Ba6TeS5 [C2/m] was studied in r2SCAN and r2SCAN+rVV10, where its total (electronic + ionic) dielectric constant equals 13.3.
AlGaCaSe4 [P4/nbm, no. 125] was studied in r2SCAN and r2SCAN+rVV10, where its total (electronic + ionic) dielectric constant equals 11.0.
VRbSe2 [Fddd, no. 70] was studied in r2SCAN+rVV10 and HSE06, where its total (electronic + ionic) dielectric constant equals 8.1.
Within r²SCAN, Be2BaSi2O7 [Pmn21, no. 31] is found to have a total (electronic + ionic) dielectric constant of 9.2.
Within PBEsol+U, V8BaO16 [P-1, no. 2] is found to have a total (electronic + ionic) dielectric constant of 50.6.
skutterudite iridium triarsenide was studied in r²SCAN, where its total (electronic + ionic) dielectric constant equals 21.0.
Within r²SCAN, InV3O9 [C2/c] is found to have a total (electronic + ionic) dielectric constant of 8.4.
Within r2SCAN and r2SCAN+rVV10, ZnBaSe2 [Pnma, no. 62] is found to have a total (electronic + ionic) dielectric constant of 11.8.
Ba4NiO6 [R-3c] was studied in r2SCAN+U, where its total (electronic + ionic) dielectric constant equals 19.7.
CrPTe [P213, no. 198] was studied in r2SCAN and PBEsol+U, where its total (electronic + ionic) dielectric constant equals 20.8.
Within r2SCAN and r2SCAN+rVV10, BaBAsS4 [Pnma, no. 62] is found to have a total (electronic + ionic) dielectric constant of 10.8.
Ba2AsF7 [C2/c, no. 15] was studied in r²SCAN, where its total (electronic + ionic) dielectric constant equals 13.1.